At the DFT (r2SCAN) level, a two-dimensional crystal of Nb2Se3Te (ε_biax = +2% in plane) shows an average DOS within approximately ±0.2 eV of the Fermi level of 0.774 states/eV per atom.
At the DFT (r2SCAN) level, a two-dimensional crystal of SbAsSe2Te (remark: doubtful) shows an E_vac − E_CBM of 4.8 eV.
According to DFT-PBEsol, ScIn2AlO6 (R3) (uniaxial strain ∥ [1-100]: +3%, transverse dimensions constant) has a mean distance to the closest neighbouring atom of 2.002 angstrom, a shortest bond length from In to its first coordination sphere of 2.125 angstrom and a distance from In to its farthest first-shell neighbor of 2.324 angstrom.
According to PET-OMAD-S (machine-learned potential), AuInSn (Amm2) (+2% axial strain in the [001] direction) has an E(ε) − E(0) of 0.951 meV atom⁻¹ and an axial stress under uniaxial loading (tensile positive) of 0.633 GPa.